Simulation summary

B1 gadolinium arsenide by RPBE => total magnetic moment per atom 3.50 μ_B/atom
CeSn3 (Pm-3m) by r2SCAN => total magnetic moment per atom 0.26 μ_B/atom
YbFe2O4 (R-3m) by optB88-vdW (remark: in its own antiferromagnetic order) => total magnetic moment per atom 0.00 μ_B/atom
CeRhIn5 (P4/mmm) by PBE0 => total magnetic moment per atom 0.15 μ_B/atom
USi2 (I41/amd) by SCAN (remark: in its own antiferromagnetic order) => total magnetic moment per atom 0.00 μ_B/atom
V4O7 (P-1) by optB86b-vdW => total magnetic moment per atom 0.55 μ_B/atom
L21 Cu2NiSn by vdW-DF2 => total magnetic moment per atom 0.00 μ_B/atom
GdFe3(BO3)4 (gadolinium iron borate) (R32) by r2SCAN+rVV10 (remark: in its own antiferromagnetic order) => total magnetic moment per atom 0.00 μ_B/atom